Q: What does LAK ΔSCF on r2SCAN geometries give for an In atom (neighbours O at 2.02, 2.04, 2.08 and 2.14 Å; nearest metal In at 3.33 Å; 2.19 Å from the defect) at an O vacancy (charge +2; the missing O was bonded to 4 In; nearest metals In at 2.1 Å, In at 2.2 Å, In at 2.9 Å, In at 3.0 Å and In at 3.9 Å) in amorphous-phase In2O3 (remark: not checked against measurements; a learned potential made the glass; without the cell's charged background, about 0.2 eV higher per unit of positive charge)?
A: The EB(In 3d) − ⟨EB(In 3d, defect-free film)⟩ is 0.35 eV.

Q: What does LAK ΔSCF on r2SCAN geometries give for an In atom (neighbours O at 2.11, 2.16, 2.18, 2.20, 2.26 and 2.31 Å; nearest metal Ga at 3.18 Å) in a-InGaZnO4 at a low density of 5.53 g/cm³ (no defects, quench #3) (remark: not checked against measurements; a learned potential made the glass)?
A: The EB(In 3d) − ⟨EB(In 3d, defect-free film)⟩ is 0.04 eV.